DFT results

Au₂CoTe₅ (P2₁/m); r2SCAN+rVV10; formation energy per atom -0.07 eV/atom
Sn₃Al₂Mn₂Si₂ (Immm); r2SCAN meta-GGA; formation energy per atom -0.03 eV/atom
Cu₅YS₄ (P-31m); r2SCAN+rVV10; formation energy per atom -0.76 eV/atom
CoSr₅P₄ (P1); r2SCAN meta-GGA; formation energy per atom -1.10 eV/atom
Sr2Y2Al3TaO12 (P1); r2SCAN meta-GGA; formation energy per atom -3.44 eV/atom
Ga₂Ge (P2/m); r2SCAN meta-GGA; formation energy per atom 0.07 eV/atom
NbMoMn4InSn (P4/mmm); r2SCAN meta-GGA; formation energy per atom -0.02 eV/atom
AgCr (P4/mmm), spin-unpolarized; r2SCAN meta-GGA; formation energy per atom 0.96 eV/atom